First-principles data

LiBiTi2O6 in Pmm2 / DFT-r2SCAN / formation energy per atom: -2.66 eV/atom
Cu2HgSnSTe3 in Cm / optB88-vdW (remark: doubtful: it includes the strain energy of another functional's geometry) / formation energy per atom: -0.17 eV/atom
C7Si9 in R3m / PET-OMAD-S (machine-learned potential) / formation energy per atom: 0.45 eV/atom
ordered Al0.5Ga0.5P0.375As0.5Sb0.125 in Pm / LAK (remark: doubtful: it includes the strain energy of another functional's geometry) / formation energy per atom: -0.51 eV/atom